Calculated properties

We ran GGA-PBEsol on a (100) slab of tin monoarsenide in No. 107 (5.9-Å-thick slab) and found that its D(E) averaged from about 0.2 eV below to about 0.2 eV above EF is 0.651 states/eV per atom.
When a (110) slab of LaYGa2 in No. 123 (10.2-Å-thick slab) is calculated with GGA-PBEsol, the D(E) averaged from about 0.2 eV below to about 0.2 eV above EF is 0.676 states/eV per atom.